DFT results

We ran ωB97X-D3(BJ) on gaseous ScEt3⁺ (doublet, cation of: triethylscandium) and found that its Hirshfeld charge of the scandium atom is 0.60 e, its least positive Hirshfeld charge on one ethyl ligand is -0.01 e, its most positive Hirshfeld charge on one ethyl ligand is 0.41 e, its integrated spin density on the Sc atom (Hirshfeld partitioning) is 0.12, its lowest Hirshfeld spin population on one ethyl ligand is 0.01 and its highest Hirshfeld spin population on one ethyl ligand is 0.86.